## InRhS3 (space group R3c)
r²SCAN+rVV10 results
D_calc: 5.57 g cm⁻³
energy above the convex hull of competing phases: 85 meV per atom
cohesive energy per atom: 4.16 eV atom⁻¹

## Ni4B9N9Br8 (space group P3m1)
r²SCAN+rVV10 results
E_f: -1.11 eV atom⁻¹

## KTlSe (space group Pnma)
r²SCAN+rVV10 results
shear modulus: 9 GPa
E-modulus: 22 GPa

## half-Heusler MgCuSn
r2SCAN results
minimum plasma energy over polarizations: 7.10 eV
intermediate principal plasma energy normalized to the largest: 1
solar absorptance of a flat surface: 32 %
visible light transmission (VLT) at 10 nm film thickness: 69 %
negative of the ratio of the real to the imaginary part of the permittivity at 800 nm: 4.29
optical reflectivity at a wavelength of 800 nm: 89 %